First-principles data

formula & symmetry & method & result \\
\hline
Hf$_3$Pd$_4$Bi$_4$ & I$\bar{4}$2m & DFT-r2SCAN & average Bader volume of Hf 15.9 Å3; average Bader volume of Pd 23.4 Å3; average Bader volume of Bi 30.8 Å3 \\
CsCrVCl$_6$ & P312 & r2SCAN+U+rVV10 & average Bader volume of Cs 38.3 Å3; average Bader volume of Cr 9.2 Å3; average Bader volume of V 11.2 Å3; average Bader volume of Cl 29.6 Å3 \\
YbFeNiGe$_2$ & I$\bar{4}$m2 & DFT-r2SCAN & average Bader volume of Yb 15.7 Å3; average Bader volume of Fe 13.2 Å3; average Bader volume of Ni 14.3 Å3; average Bader volume of Ge 19.2 Å3 \\
Sr$_2$ScInSe$_5$ & Cmc2$_1$ & r2SCAN+rVV10 & average Bader volume of Sr 19.4 Å3; average Bader volume of Sc 11.2 Å3; average Bader volume of In 19.0 Å3; average Bader volume of Se 33.8 Å3 \\
LaRhPtGa$_2$ & P4/nmm & DFT-r2SCAN & average Bader volume of La 21.2 Å3; average Bader volume of Rh 22.6 Å3; average Bader volume of Pt 22.4 Å3; average Bader volume of Ga 14.8 Å3 \\
Pd$_6$Si$_5$ & P2$_1$/m & DFT-r2SCAN & average Bader volume of Pd 17.1 Å3; average Bader volume of Si 12.3 Å3 \\
K3Ga2(PO4)3 & Pna21 & DFT-r2SCAN & average Bader volume of K 20.6 Å3; average Bader volume of Ga 8.7 Å3; average Bader volume of P 2.9 Å3; average Bader volume of O 17.9 Å3 \\
ScHf$_3$Zr$_3$ & P6$_3$/m & DFT-r2SCAN & average Bader volume of Sc 13.5 Å3; average Bader volume of Hf 25.5 Å3; average Bader volume of Zr 23.7 Å3 \\
Ti$_2$NbIr & Fm$\bar{3}$m & DFT-r2SCAN & average Bader volume of Ti 9.9 Å3; average Bader volume of Nb 17.3 Å3; average Bader volume of Ir 25.3 Å3 \\
LiTl$_3$Pa$_2$Se$_6$ & C2/m & r2SCAN+rVV10 & average Bader volume of Li 4.3 Å3; average Bader volume of Tl 30.8 Å3; average Bader volume of Pa 21.7 Å3; average Bader volume of Se 34.4 Å3 \\
NaAlOS & Pmc21 & DFT-r2SCAN & average Bader volume of Na 9.5 Å3; average Bader volume of Al 4.2 Å3; average Bader volume of O 19.4 Å3; average Bader volume of S 37.5 Å3 \\
CrCoB$_3$ & Cmcm & DFT-r2SCAN & average Bader volume of Cr 8.0 Å3; average Bader volume of Co 9.0 Å3; average Bader volume of B 7.1 Å3 \\
Rb$_2$NaHgCl$_5$ & Cmc2$_1$ & r2SCAN+rVV10 & average Bader volume of Rb 27.4 Å3; average Bader volume of Na 9.8 Å3; average Bader volume of Hg 20.9 Å3; average Bader volume of Cl 34.0 Å3 \\
La2Au4AlSi3 & P-4m2 & DFT-r2SCAN & average Bader volume of La 21.4 Å3; average Bader volume of Au 25.1 Å3; average Bader volume of Al 8.2 Å3; average Bader volume of Si 15.6 Å3 \\
Na$_2$MnTiS$_4$ & P2/m & DFT-r2SCAN & average Bader volume of Na 8.9 Å3; average Bader volume of Mn 11.0 Å3; average Bader volume of Ti 9.2 Å3; average Bader volume of S 28.0 Å3 \\
PdCu$_3$Au$_7$ & P3m1 & DFT-r2SCAN & average Bader volume of Pd 15.3 Å3; average Bader volume of Cu 12.3 Å3; average Bader volume of Au 18.7 Å3 \\